First-principles data

* cubic Bi (#225): DFT (PBE) N(E) within ~0.4 eV of EF 0.754 states/eV per atom, total energy with respect to the Pm-3m structure 136.5 meV atom⁻¹